Calculated properties

compound & space group & case & functional & result \\
\hline
ordered CdSe$_{0.5}$Te$_{0.5}$ & P3m1 & (11$\bar{2}$0) facet, d$_{slab}$ = 6.7 Å & r2SCAN meta-GGA & ionisation energy 5.85 eV \\
Cd3 S2 Se1 & Imm2 & - & HSE06@PBE & calculated minimum direct band gap 1.688 eV \\
C2 Nb1 Si1 & P3m1 & - & optB88-vdW & electronic DOS in a window of about ±0.4 eV centered on the Fermi energy 0.363 states/eV per atom \\
C54 TiGe$_{2}$ & - & neutral missing Ti atom (VTi), 36-site supercell, μ_Ti at the Ti-rich limit & PET-OMat-S (machine-learned potential) & defect formation energy 2.94 eV \\